{"compound": "B20 PtAl", "space_group": "P213", "system": "Ir substituting for Al, 1 in 32", "method": "HISS", "average DOS within approximately ±0.4 eV of the Fermi level [states/eV per atom]": 0.188}
{"compound": "PdNi7Ge4", "space_group": "No. 6", "system": "Fe(Ni) (site 2 of 7), sublattice concentration 1/14", "method": "HSE06", "average DOS within approximately ±0.4 eV of the Fermi level [states/eV per atom]": 0.269}
{"compound": "ScHfRuNi", "space_group": "No. 216", "system": "Mn(Ru), sublattice concentration 1/8", "method": "r²SCAN+rVV10", "average DOS within approximately ±0.4 eV of the Fermi level [states/eV per atom]": 0.609}
{"compound": "Ag5Cu6Al", "space_group": "Cm", "system": "neutral Ag vacancy (next to 7 Ag and 6 Cu), 36-atom cell", "method": "r2SCAN", "average DOS within approximately ±0.4 eV of the Fermi level [states/eV per atom]": 0.275}
{"compound": "VMo2NbSe8", "space_group": "No. 187", "system": "neutral H(i), 36-atom supercell", "method": "r²SCAN+rVV10", "average DOS within approximately ±0.4 eV of the Fermi level [states/eV per atom]": 0.274, "spin polarization near the Fermi level [%]": 0.02, "net spin magnetization integrated over the cell [Bohr magnetons]": 1.963, "largest local magnetic moment (spin contribution) [Bohr magnetons]": 0.632}
{"compound": "K3Ta2PbO9", "space_group": "No. 164", "method": "r2SCAN", "average DOS within approximately ±0.4 eV of the Fermi level [states/eV per atom]": 0.455}
{"compound": "B20 NiSi", "space_group": "No. 198", "system": "Bi(Si), sublattice concentration 1/16", "method": "LDA", "average DOS within approximately ±0.4 eV of the Fermi level [states/eV per atom]": 0.345}
{"compound": "BaLaPd2As2", "space_group": "No. 164", "system": "neutral O(i), 24-atom supercell", "method": "PBEsol", "average DOS within approximately ±0.4 eV of the Fermi level [states/eV per atom]": 0.333}